reaction Sc(Me-amd)2* → Sc(CH3NC(CH3)NCH2)(Me-amd)* + H* on Al/Sc-terminated Al3Sc(111), Me-amd: N,N'-dimethylacetamidinate
functional: r2SCAN+rVV10//rev-vdW-DF2
remark: this method puts whole depositions too far uphill
reaction energy E$_{rxn}$, non-interacting separate adsorbates: -0.04 eV

TiSi(210) surface reaction CH$_{3}$N* → CH$_{3}$* + N* (Si-terminated slab, cell edges b < c < a)
functional: rev-vdW-DF2
remark: this method missed its lab check
activation energy from the adsorbed reactant: 1.69 eV

low-density amorphous InGaZnO$_{4}$ (5.24 g/cm³), O atom (neighbours Zn at 1.86 Å (which has 4 O), Zn at 1.95 Å (4 O), In at 2.05 Å (5 O); 2.39 Å from the defect) at interstitial H (charge 0; as H on metal; nearest metals Zn at 1.8 Å, Ga at 3.1 Å, Zn at 3.2 Å, In at 3.2 Å and In at 3.3 Å)
functional: LAK on r2SCAN geometries
remark: a learned potential made the glass; this form is never the stable one in HSE06
A$_{iso}$(¹⁷O): -61.0 MHz
¹⁷O hyperfine tensor eigenvalue closest to zero: -34.0 MHz
¹⁷O hyperfine principal value (intermediate in magnitude): -35.0 MHz
oxygen-17 principal hyperfine parameter A of largest magnitude: -113 MHz

monoclinic HfO$_{2}$(001) (aminated, bridging NH$_{2}$: 3.8 nm⁻², bridging OH: 3.8 nm⁻²), reaction NH2* + aniline → NHPh* + NH3, 1.06 nm² supercell, gas pressure 10 Pa
functional: transition-state theory on r2SCAN+rVV10
remark: this method missed its lab check on sticking probabilities; the slab has a lower form
base-10 logarithm of the per-site net rate in s⁻¹ at 150 °C, assuming no competing reactions: 1.0
base-10 logarithm of the per-site net rate in s⁻¹ at 250 °C, assuming no competing reactions: 0.7
base-10 logarithm of the per-site net rate in s⁻¹ at 350 °C, assuming no competing reactions: 0.5
base-10 logarithm of the per-site net rate in s⁻¹ at 450 °C, assuming no competing reactions: 0.4

3-layer WSe$_{2}$ nanosheet with AbA CaC AbA interlayer registry, stacking notation starts at the bottom, capitals mark anions
functional: optB86b-vdW
remark: not checked against measurements
mean on-site electrostatic potential of layer 2 with respect to that of layer 1 (layers labeled from the bottom): 57.2 mV
mean on-site electrostatic potential of layer 3 with respect to that of layer 2 (layers labeled from the bottom): -57.2 mV

hydrogen-passivated silicon (001) 2×1 surface having SB steps without rebonded edge atoms, reaction SiH4(g) + H* → SiH3* + H2(g) (exchange with a surface group; the molecule's Si atom gives one of its own H atoms to the leaving group, and takes the surface's) at a surface Si atom at a step's edge, surface cell area 4.73 nm²
functional: ωB97M-V//r2SCAN+rVV10
remark: not checked against measurements; a lower path may exist
E$_{a}$ (relative to the adsorbed state): 2.48 eV
transition state energy with respect to the isolated reactants: 2.24 eV
activation energy of the reverse reaction starting from the adsorbed products: 2.25 eV
effective energy barrier including the desorption step (largest climb from any state to any later state): 2.48 eV

BeO [P63mc], slip by 1/3[2-1-10] on (0001), in the shuffle set
functional: LDA on r2SCAN geometries
remark: not checked against measurements
γ$_{us}$ (normal and lateral relaxation): 2648 mJ/m²

reaction 2 Ni(CH2CHCH2)Cp(g) + SiHCl3(g) + 3/5 H2(g) → Ni2Si(s) + 16/5 CpH(g) + 3 HCl(g)
functional: CCSD(T) with measured sublimation enthalpies and rev-vdW-DF2's formation energy of the solid
reaction enthalpy ΔH at T = 298 K: 0.81 eV

fluorinated alpha-Al$_{2}$O$_{3}$(0001), 15.3 F/nm², reaction Al(Me2amd)2* + F* → Al vacancy + AlF(Me2amd)2(g) (Me2amd = N,N'-dimethylacetamidinate) at a top Al atom (originally bonded to 3 O and 3 F), surface unit cell of 1.37 nm²
functional: HSE06-D3(BJ)//r2SCAN+rVV10
remark: not checked against measurements
energy required for desorption of the etch product: 2.26 eV

the reaction CH3O* → CH3* + O* on Mo(110)
functional: rev-vdW-DF2
remark: a stray imaginary mode, so a lower structure may lie near
carbon-oxygen distance in the activated complex (bond being broken): 2.02 Å
abs(ν$_{imag}$) at the TS, rigid slab: 514 cm-1
net Bader charge on the adsorbate in the activated complex: -0.86 e
ZPE correction to E$_{a}$,fwd: -0.14 eV

bare α-quartz SiO2(0001), closed by siloxane bridges, etch step (*O)4Si + HF(g) → (*O)3SiF + *OH (HF breaking the Si-O back bond), surface unit cell of 1.44 nm²
functional: ωB97M-V//r2SCAN+rVV10
remark: not checked against measurements
adsorption energy of the unreacted molecule (negative = exothermic): -0.23 eV
ΔE from the separated reactants to the product: 1.03 eV

initially clean Cu(100) after adsorption of 11.8 H atoms per nm², reaction 1/2 H2(g) → H(surface), surface unit cell of 1.01 nm²
functional: RPBE//r2SCAN+rVV10
remark: r2SCAN+rVV10 missed its lab check
average ΔE of reaction over the coverage range from zero to the present coverage: -0.02 eV
coverage-averaged reaction energy, 7.9 nm⁻² → this coverage: 0.00 eV

breakup of the free negative ion WS⁻ into atomic tungsten and S⁻
functional: ωB97M-V//ωB97X-D3(BJ)
remark: not checked against measurements; includes a large, rough spin-orbit shift; a ground state's spin is unsure
D(0 K): 4.57 eV

gaseous Ti(NMe2)3(SH)
functional: PBE0-D3(BJ)
dipole moment: 3.20 D
highest occupied molecular orbital eigenvalue, ε$_{HOMO}$: -6.23 eV
calculated H-L gap: 5.40 eV
zero-point vibrational energy: 667.4 kJ/mol
standard molar entropy S°_m(298 K): 566 J/(mol K)
harmonic IR peak position of the most intense band: 2979 cm-1

reaction SiH2Cl2* → SiH2Cl* + Cl* on Si-terminated ZrSi2(021) (axes c < a < b)
functional: harmonic transition-state theory on RPBE//rev-vdW-DF2
remark: DFT didn't follow the whole path
log10 of the backward rate constant in site⁻¹ s⁻¹ at 300 °C and unit coverages: -0.7
log₁₀ of the surface reaction probability per collision from the gas phase at 300 °C: -8.5

gas-phase reaction IrCl3 → IrCl2 + Cl
functional: a collision-limit estimate on ωB97M(2)//PBE0-D3(BJ)
remark: not checked against measurements; spin-orbit coupling is treated only roughly
log10 of an upper bound on the high-pressure rate constant in s⁻¹ at 200 °C: -11.9
log10 of an upper bound on the high-pressure rate constant in s⁻¹ at 300 °C: -7.2
log10 of an upper bound on the high-pressure rate constant in s⁻¹ at 400 °C: -3.9

Ru(PF$_{3}$)$_{4}$ on CsCl-structured RuSi(110), mixed Ru/Si termination
functional: r2SCAN+rVV10//rev-vdW-DF2
remark: the same calculation in rev-vdW-DF2 missed its lab check
energy of formation from Ru(s), HF(g), PH$_{3}$(g) and H$_{2}$(g): -10.22 eV

otherwise clean Si0.5Ge0.5(001)-2×1, strained to the lattice of Si (−2.0%), reaction H* + H* → H2(g) (recombinative desorption) at the two atoms of one dimer (Si-H and Si-H), 2.36 nm² cell
functional: RPBE//r2SCAN+rVV10
remark: not checked against measurements; one random arrangement of the alloy
net reaction energy to the desorbed, separated products: 1.53 eV
E$_{rxn}$, adsorbed final state, no desorption: 1.56 eV
energy required to desorb the gaseous product: -0.03 eV

otherwise H-covered GaN(0001), reaction H2(g) + C2H5* → H* + C2H6(g) (exchange with a surface group; the molecule's H atom bonds to the surface group's C atom, and the rest of the molecule stays on the surface) at a surface Ga atom, H on three top atoms in four, a neighbouring Ga bears H, 1.05 nm² cell
functional: r2SCAN+rVV10
remark: not checked against measurements
precursor-state adsorption energy before reaction (negative = bound): -0.24 eV
E(separated products) − E(separated reactants): -0.07 eV
ΔE$_{rxn}$ from the separated reactants to the adsorbed products, prior to desorption: -0.53 eV
energy required to desorb the gaseous product: 0.46 eV

amorphous In-Ga-Zn-O (In:Ga:Zn = 2:3:1), O atom (bonded to 1 In and 2 Ga; 3.66 Å from the defect) at interstitial H (charge +1; as a hydroxyl; nearest metals Ga at 2.4 Å, In at 2.6 Å, In at 2.9 Å, Zn at 3.0 Å and Ga at 3.1 Å)
functional: LAK on r2SCAN geometries
remark: such values missed their lab check; a learned potential made the glass; includes a lasting rearrangement of the glass
¹⁷O quadrupole coupling constant (C_Q): 5.01 MHz

H-covered 4H-SiC(0001) with bilayer steps, apart from the reacting sites, reaction PH3(g) → PH2* + H* (dissociative adsorption; PH2 goes to the Si atom and H to the C atom) at an atom of a step's edge and the lower terrace's nearest (bare C and bare Si), surface cell area 2.62 nm²
functional: RPBE//r2SCAN+rVV10
remark: r2SCAN+rVV10 missed its lab check on barriers
E$_{a}$ (relative to the adsorbed state): 0.12 eV
transition state energy with respect to the isolated reactants: -0.60 eV
reverse barrier height E$_{b}$,rev: 2.11 eV

amorphous indium-gallium oxide (1:5 In:Ga), Ga atom (neighbours O at 1.86, 1.87 and 1.89 Å; H at 1.64 Å; nearest metal Ga at 3.22 Å; 1.64 Å from the defect) at an O vacancy holding two H (charge +2; as one H on metal and a hydroxyl; the missing O was bonded to 1 In and 3 Ga; nearest metals Ga at 1.9 Å, Ga at 2.2 Å, Ga at 2.3 Å, In at 2.5 Å and Ga at 3.6 Å)
functional: LAK on r2SCAN geometries
remark: such values missed their lab check; a learned potential made the glass
C_Q(⁷¹Ga): -6.8 MHz
quadrupole asymmetry parameter η: 0.85

polar orthorhombic (Pca21) Hf$_{0.5}$Zr$_{0.5}$O$_{2}$ with Ce on 25% of the cation sites, unstressed, disorder represented by a single Hf$_{12}$Zr$_{12}$Ce$_{8}$O$_{64}$ quasirandom cell
functional: HSE
remark: not checked against measurements; the polar phase is strongly distorted
a-axis lattice constant: 5.325 Å
b-axis lattice parameter: 5.152 Å
c: 5.176 Å

Ge–Si bond-breaking reaction in the etching of SiGe by aqueous HF$_{2}$⁻ with NH$_{4}$⁺, modeled by the GeH$_{2}$(SiH$_{3}$)-SiH$_{3}$ cluster, with 3 extra waters treated explicitly, 1 mol L⁻¹ preassembled etchant, direct pathway involving no adduct
functional: ωB97M-V/SMD//B3LYP-D4
remark: this method missed its lab check; ωB97M-V's barriers for Ge and SiGe are far above those from measured etch rates
contribution of the gas-phase electronic energy to Δ‡G at T = 25 °C: 124.5 kJ/mol
implicit-solvent correction to the activation free energy at 25 °C: -7.5 kJ/mol
zero-point correction to the Gibbs free energy barrier at 25 °C: -2.5 kJ/mol
thermal enthalpy contribution to the Gibbs free energy of activation at 25 °C: 1.9 kJ/mol
entropic contribution (−TΔS‡) to the Gibbs free energy of activation at 25 °C: 48.6 kJ/mol